Simulation summary

gas-phase silylation Pt(CH3)3Cp + SiH4 → Pt(SiH3)(CH3)2Cp + CH4 / r²SCAN-D4 on a saddle from the learned potential OrbMol-v2 (remark: not checked against measurements; DFT didn't confirm this saddle) / relative electronic energy of the singlet TS for step 2 of 2 (separated reactants taken as zero): 95.2 kJ mol⁻¹
gas-phase abstraction Rh(cod)Cp + Br → Rh(cyclo[CH2CH2CHCHCH2CHCHCH])Cp + HBr, cod: 1,5-cyclooctadiene / PW6B95-D3(BJ) on a saddle from the learned potential OrbMol-v2 (remark: not checked against measurements; DFT didn't confirm this saddle) / electronic energy of the doublet transition state relative to the separated reactants: -38.0 kJ mol⁻¹
ligand redistribution Rh(CH3)3F3(g) + Al(CH3)3(g) → Rh(CH3)4F2(g) + Al(CH3)2F(g) / PW6B95-D3(BJ) on a saddle from the learned potential OrbMol-v2 (remark: not checked against measurements; DFT didn't confirm this saddle; a species has a lower, rearranged form) / transition-state electronic energy relative to the separated reactants (doublet path, step 1 of 2): -232.6 kJ/mol / transition-state electronic energy relative to the separated reactants (doublet path, step 2 of 2): -330.8 kJ/mol
bimolecular gas-phase abstraction step SiCl3 + ScBr3 → SiBrCl3 + ScBr2 / r²SCAN-D4 on a saddle from the learned potential OrbMol-v2 (remark: not checked against measurements; DFT didn't confirm this saddle) / electronic energy of the doublet transition state relative to the separated reactants: -44.9 kJ mol⁻¹
gas-phase abstraction Pt(MeCp)(CH3)3 + Br → Pt(MeCp)(CH2)(CH3)2 + HBr / ωB97M-V on a saddle from the learned potential OrbMol-v2 (remark: not checked against measurements; DFT didn't confirm this saddle) / electronic energy of the doublet transition state relative to the separated reactants: 16.3 kJ mol⁻¹
gas-phase insertion Ru(CH3)Cp(CO)2 + SiF2 → Ru(SiF2CH3)Cp(CO)2 / PBE0-D3(BJ) on a saddle from the learned potential OrbMol-v2 (remark: not checked against measurements; DFT didn't confirm this saddle) / relative electronic energy of the singlet TS for step 2 of 2 (separated reactants taken as zero): 17.8 kJ mol⁻¹